Na3Ba3AsSb2 (space group P-62m) | PBEsol | directional harmonic mean hole mass ⟨1/mh*⟩⁻¹: 0.236 m0 | arithmetic mean of the Voigt and Reuss shear moduli: 19.79 GPa | Young's modulus (Voigt–Reuss–Hill average): 48.64 GPa | single-crystal elastic constant C11: 50.49 GPa | single-crystal elastic constant C12: 16.62 GPa
La1 Mn1 Si1 (space group P4/nmm) | r2SCAN (remark: doubtful: it relaxed to a cell whose proportions differ from the given one's by over 8%) | magnetization M: 1.26 Bohr magnetons per atom [experiment: saturation moment per atom 0.08 μB (PbFCl type)]
Cr1 Hf4 (space group I4/m) | MACE-MPA-0 (machine-learned potential) | single-crystal elastic constant C44: 34.13 GPa | polycrystalline Poisson's ratio ν (Hill average): 0.389 | longitudinal sound speed in the polycrystalline material: 3.279 km/s | polycrystalline shear wave velocity: 1.396 km/s | Debye temperature (elastic): 172.6 K
Cr6 N2 Pd1 Pt1 (space group Fm-3m) | PBEsol (remark: doubtful: the cell and its end members may not have kept one structure) | enthalpy of mixing ΔH_mix from the Pm-3m end members Cr3PtN and Cr3PdN: -0.646 meV per atom
Co3Al2Ge2 (space group Immm) | PBEsol (remark: without LO-TO splitting) | highest optical phonon frequency at Γ: 389 1/cm
Al (space group Fm-3m), -1.2% uniaxial strain along [111] | r2SCAN | ρλ perpendicular to the c-axis: 5.185 10⁻¹⁶ Ω m² | ρλ along the c-axis: 5.506 10⁻¹⁶ Ω m² | elastic strain energy: 1.009 meV per atom | uniaxial tensile stress (negative in compression): -1.400 GPa
La8AgAuAl2 (space group I4/mmm) | HSE06 | calculated bandgap: 0.00 eV
Ag2HgSnSe2Te2 (space group Fmm2) | HISS+SOC | V/N: 30.6 Å³/atom
Ba2 Bi3 P1 Zn4 (space group C222), +3% biaxial strain in (001), no Poisson relaxation | SOGGA | average of the two in-plane principal stresses (tension taken as positive): 3.217 GPa
Al1 Cu2 Sn3 (space group Fmm2), -2.4% strain applied along the [010] axis | r2SCAN | V/N: 18.9 Å³/atom
Rb4 Sb2 Zn1 (space group R-3m) | r2SCAN | heat of formation: -0.56 eV/atom
Al2 Ga1 In3 P6 (space group Pmm2) | r2SCAN | heat of formation: -0.50 eV/atom